Simulation summary

Q: What does LDA give for GaAl2Sb3 (P3m1)?
A: The formation energy is -0.14 eV/atom.

Q: What does N12 give for AuSn2Bi3 (Cc) (remark: doubtful: it includes the strain energy of another functional's geometry)?
A: The formation energy is 0.12 eV/atom.

Task: estimate the LDA result for InGa3TeSe3 (Cm).
Answer: formation energy -0.44 eV/atom

Task: estimate the r2SCAN+SOC result for ZrTiPd2Cu2In2 (P-4m2).
Answer: formation energy -0.47 eV/atom

Q: What does LDA give for TiRhAl2 (P4/mmm)?
A: The formation energy is -0.74 eV/atom.

Task: estimate the PBEsol result for BaZnSi2N4 (I-4).
Answer: formation energy -0.81 eV/atom

Task: estimate the r2SCAN result for ScCu4Sn (F-43m).
Answer: formation energy -0.21 eV/atom

Task: estimate the WC result for NaLaAuBi (F-43m).
Answer: formation energy -0.65 eV/atom

Task: estimate the LDA result for CsKSe (P4/nmm).
Answer: formation energy -1.31 eV/atom

Q: What does PET-OMAD-S (machine-learned potential) give for YRhPtAu (Pmmm)?
A: The formation energy is -0.77 eV/atom.

Q: What does LDA give for In5Al2Sb7 (I-4m2) (remark: doubtful: it includes the strain energy of another functional's geometry)?
A: The formation energy is -0.09 eV/atom.

Task: estimate the LDA result for Mg3Zn3GeO8 (C2/m) (remark: doubtful: it includes the strain energy of another functional's geometry).
Answer: formation energy -2.34 eV/atom

Task: estimate the RPA@r2SCAN result for GaAsO4 (I41/amd).
Answer: formation energy -1.56 eV/atom
Measurements on GaAsO4 (P3121) find a formation enthalpy of -240.6 kcal/mol, or -1.739 eV/atom (298 K).

Task: estimate the LDA result for GaAlAsSb (P3m1).
Answer: formation energy -0.25 eV/atom

Task: estimate the LDA result for Ba2HfTaO6 (Fm-3m).
Answer: formation energy -3.58 eV/atom

Q: What does HSE06 give for AgSb3 (P4/mmm) (remark: doubtful: it relaxed to a cell whose proportions differ from the given one's by over 8%)?
A: The formation energy is 0.23 eV/atom.

Task: estimate the r2SCAN+D4 result for KO3At (R3c) (remark: doubtful: it includes the strain energy of another functional's geometry).
Answer: formation energy -1.17 eV/atom

Q: What does HSE06 give for LaAuGaAl2 (Imm2) (remark: doubtful: it includes the strain energy of another functional's geometry)?
A: The formation energy is -0.72 eV/atom.

Q: What does rev-vdW-DF2 give for Lu3GaN (Pm-3m)?
A: The formation energy is -1.06 eV/atom.

Task: estimate the r2SCAN result for MgScRuCu (F-43m).
Answer: formation energy -0.24 eV/atom

Task: estimate the r2SCAN+rVV10 result for WMoSe2S2 (P1).
Answer: formation energy -0.86 eV/atom

Q: What does MACE-MPA-0 (machine-learned potential) give for magnesium aluminium oxide spinel?
A: The formation energy is -3.13 eV/atom.
Experimentally, it has a formation enthalpy of -3.4059 eV/atom (spinel, 298 K, assessed for consistency with phase equilibria).

Q: What does PET-OMAD-S (machine-learned potential) give for Hg2Zn2Se3Te (Cm)?
A: The formation energy is -0.37 eV/atom.

Q: What does LDA give for Hf3SSe3Te2 (P3m1) (remark: doubtful: it includes the strain energy of another functional's geometry)?
A: The formation energy is -1.19 eV/atom.